Compound, Space group, Theory, Mean atomic volume [A^3/atom]
Pb₃Sn₂ZnS₆, P4mm, DFT (r2SCAN), 25.0
SbAlNP, P3m1, PET-OMat-S (machine-learned potential), 19.5